DFT results

According to RPBE at r²SCAN's lattice, B on Si's site next to Mg on Si's site in alpha-quartz SiO2 in P3221 (charge -1, C1 symmetry, local vibrational mode: the 3rd highest of 4, in a phonon gap) (remark: its lab check passed, but had no case like this) has a harmonic vibrational wavenumber of 895 cm⁻¹.

According to r²SCAN+rVV10, the band of the Ge-O stretch of OH bonded to Ge (one mode per cell) at the reacting site after the step H2O(g) → OH* + H* (at the two atoms of one dimer (bare Ge and bare Ge)) on otherwise H-covered Si(001)-2×1 (2.4 nm² cell) (remark: the product may have lower forms) has an ω_harm of 643 cm⁻¹ and a ν̃_harm with H replaced by ²H of 630 cm⁻¹.